DFT results

With HSE06 hybrid DFT, we obtain for Zn-on-Si substitutional defect near the amorphous SiO2/amorphous InGaZnO4 heterointerface (5.3 Å into the amorphous SiO2 from interface 1, at a site bonded to 4 O) (remark: one site in one model; a metastable level; involves a charge at which the stack's own anions bond to each other; this method missed its lab check) a (0/-1) charge transition level above the a-InGaZnO4 VBM of 2.55 eV, a CTL (0/-1) depth below the a-InGaZnO4 CBM of 0.07 eV, a (0/-1) charge transition level above the a-SiO2 VBM of 3.28 eV and a CTL (0/-1) depth below the a-SiO2 CBM of 4.19 eV.
With HSE06 hybrid DFT, we obtain for near-interfacial O_i defect in an a-Al2O3/a-InGaZnO4 stack (5.0 Å into the amorphous Al2O3 from interface 2, bonded to 1 O at charge +2, bonded to 3 Al at charge -2) (remark: one site in one model; a metastable level; the glass itself may hold the carrier; not converged with the cell's size; its depth differs with its charge; this method missed its lab check) a (+2/+1) charge transition level above the a-InGaZnO4 VBM of 0.95 eV, a CTL (+2/+1) depth below the a-InGaZnO4 CBM of 1.67 eV, a (+2/+1) charge transition level above the a-Al2O3 VBM of 0.64 eV and a CTL (+2/+1) depth below the a-Al2O3 CBM of 4.79 eV.